Formula, Space group, Functional, Remark, Result
FrCsPdBr4, Aea2, r2SCAN+rVV10, -, volume 36 Å³ per atom
OH3F, R3m, DFT (PBE), -, density 1.33 g/cm³; energy above competing phases -15 meV/atom; cohesive energy 3.52 eV/atom
LiFeTcO4, "Imma, #74", hybrid DFT (HSE06), -, formation energy -1.7 eV per atom
EuCuSeF, P4/nmm, DFT (r2SCAN), the magnetic order is undecided, magnetic moment 1.8 μB per atom